Simulation summary

RPBE ΔSCF on r2SCAN+rVV10 geometries gives a surface W atom (bonded to 10 W, and to 2 C of the adsorbate; 0.1 Å above the adsorbate-free surface's top heavy atom; one of 2 alike) beside the adsorbed product of the step CoCp2 → Co(C5H5)* + C5H5* on bare W(110) (coverage 0.88 per nm²) (remark: its lab check passed, but had no case like this; the product may have lower forms) a W 4f7/2 binding energy (referenced to the Fermi level, calibrated to one measured line) of 31.25 eV and a W 4f7/2 binding energy shift relative to the substrate peak of -0.14 eV.